[DFT (LDA)] LiHg2TlTe4 (space group I-42m): mean atomic volume = 32.5 Å³ per atom